Simulation summary

Compound	Symmetry	Case	Theory	Result
GeHNb	P-6m2	-	DFT (r2SCAN)	shear modulus G 110 GPa; elastic modulus (E) 271 GPa
BaCu2O2	I41/amd	-	r²SCAN+U+rVV10	ΔEf -1.6 eV per atom
Rh6Si4Tm	P-6m2	(30-31) slab	DFT (r2SCAN)	surface energy 2.1 J/m2
La3O6Y	R-3	(21-34) slab	DFT (r2SCAN)	surface energy 1.0 J/m2
Hf4MgO9	C2/m	-	DFT (r2SCAN)	ΔEf -3.6 eV per atom
Fe6TiV	P4/mmm	(112) slab	DFT (r2SCAN)	work function Φ 4.7 eV
Li2BeI4	Pnma	-	r²SCAN+rVV10	crystallographic density Dx 4.28 g/cc; energy above the lowest-energy combination of other phases 2 meV atom⁻¹; energy of cohesion 2.91 eV per atom
GeHfO5Sr	C2/c	-	PBE0	calculated VBM–CBM gap 6.2 eV